Simulation summary

Calculations on Zr on Ga's site next to a vacancy of Ga in β-Ga2O3 in C2/m (on the Ga site with 4 O neighbours at a mean 1.84 Å and the Ga site with 6 O neighbours at a mean 2.00 Å, net spin 1 μB at charge -1 and 0 μB at charge -2, in a metastable form at charge -1 and -2) with HISS (remark: one charge is never the lowest (negative U); the host also self-traps holes; such values missed their lab check) yield a classical (Franck-Condon) emission energy for radiative hole capture at charge -2 of 1.39 eV and a vertical photoionisation energy for hole release from charge state -1 of 4.20 eV. Calculations on the Pt_Si-F_i complex in elemental silicon (net spin 1 μB at charge 0 and 0 μB at charge -1, in a metastable form at charge -1) with HISS (remark: such values missed their lab check) yield a vertical emission energy for recombination of a conduction band electron with the defect in charge state 0 of 0.10 eV, a Franck-Condon photoionization energy for electron release from charge -1 of 0.40 eV, a classical (Franck-Condon) emission energy for radiative hole capture at charge -1 of 1.02 eV and a vertical photoionisation energy for hole release from charge state 0 of 1.32 eV. With DD-r2SCAN, we obtain for the Ca_Ga-P_N complex in gallium(III) nitride (net spin 0 μB at charge +3 and 1 μB at charge +2, in a metastable form at charge +2) (remark: it has rearranged away from the named sites; one charge is never the lowest (negative U); the same atoms are lower as another defect; a lower electronic state was found; such values missed their lab check) a vertical emission energy for recombination of a conduction band electron with the defect in charge state +3 of 0.62 eV and a vertical photoionisation energy for hole release from charge state +3 of 3.07 eV. With DD-r2SCAN, we obtain for Al_Ti in antiferrodistortive strontium titanium oxide (net spin 2 μB at charge +1 and 1 μB at charge 0) (remark: one charge is never the lowest (negative U); depends on the cell's size; may include a distortion of the host itself; such values missed their lab check) a vertical emission energy for recombination of a conduction band electron with the defect in charge state +1 of 1.96 eV and a vertical photoionisation energy for hole release from charge state +1 of 1.79 eV. Calculations on the S_O-H_i complex in monoclinic hafnium dioxide in P21/c (on the O site with 3 Hf neighbours at a mean 2.08 Å, net spin 0 μB at charge +1 and 1 μB at charge 0) with HSE06 (remark: one charge is never the lowest (negative U); the host also self-traps holes; such energies were too low in their lab check) yield a classical (Franck-Condon) emission energy for radiative hole capture at charge 0 of 4.40 eV. With DD-r2SCAN, we obtain for C on O's site next to interstitial H in α-Al2O3 in R-3c (net spin 1 μB at charge +2 and 0 μB at charge +1, in a metastable form at charge +2) (remark: one charge is never the lowest (negative U); such values missed their lab check) a vertical emission energy for recombination of a conduction band electron with the defect in charge state +2 of 4.98 eV, a Franck-Condon photoionization energy for electron release from charge +1 of 9.00 eV, a classical (Franck-Condon) emission energy for radiative hole capture at charge +1 of 1.15 eV and a vertical photoionisation energy for hole release from charge state +2 of 5.17 eV. Calculations on Fe on Al's site in wurtzite AlN in P63mc (net spin 4 μB at charge +1 and 5 μB at charge 0) with DD-r2SCAN (remark: such values missed their lab check) yield a vertical emission energy for recombination of a conduction band electron with the defect in charge state +1 of 5.32 eV, a Franck-Condon photoionization energy for electron release from charge 0 of 6.51 eV, a classical (Franck-Condon) emission energy for radiative hole capture at charge 0 of 0.14 eV and a vertical photoionisation energy for hole release from charge state +1 of 1.33 eV. With r2SCAN, we obtain for Cu_Al in rhombohedral perovskite lanthanum aluminum oxide (net spin 1 μB at charge +1 and 2 μB at charge 0) (remark: such energies were too low in their lab check) a vertical emission energy for recombination of a conduction band electron with the defect in charge state +1 of 3.63 eV and a vertical photoionisation energy for hole release from charge state +1 of 0.76 eV. Calculations on Cr_Zn in zinc(II) oxide (net spin 2 μB at charge +2 and 3 μB at charge +1) with HISS (remark: such values missed their lab check) yield a vertical emission energy for recombination of a conduction band electron with the defect in charge state +2 of 0.41 eV, a Franck-Condon photoionization energy for electron release from charge +1 of 3.29 eV, a classical (Franck-Condon) emission energy for radiative hole capture at charge +1 of 0.18 eV and a vertical photoionisation energy for hole release from charge state +2 of 3.05 eV. Calculations on the Ti_Si-H_i complex in β-trisilicon tetranitride in P63/m (net spin 0 μB at charge -1 and 1 μB at charge -2) with HISS (remark: such values missed their lab check) yield a vertical emission energy for recombination of a conduction band electron with the defect in charge state -1 of 1.01 eV, a Franck-Condon photoionization energy for electron release from charge -2 of 2.69 eV, a classical (Franck-Condon) emission energy for radiative hole capture at charge -2 of 3.93 eV and a vertical photoionisation energy for hole release from charge state -1 of 5.62 eV. Calculations on S_O in hafnium zirconate in Pc (on the O site with 1 Hf + 2 Zr neighbours at a mean 2.11 Å, net spin 0 μB at charge 0 and 1 μB at charge -1, in a metastable form at charge 0) with HSE06 (remark: the host also self-traps holes; such energies were too low in their lab check) yield a classical (Franck-Condon) emission energy for radiative hole capture at charge -1 of 4.41 eV. With HISS, we obtain for Nb_Zr in monoclinic zirconium oxide (net spin 0 μB at charge +1 and 1 μB at charge 0) (remark: such values missed their lab check) a vertical emission energy for recombination of a conduction band electron with the defect in charge state +1 of 0.94 eV and a Franck-Condon photoionization energy for electron release from charge 0 of 2.95 eV.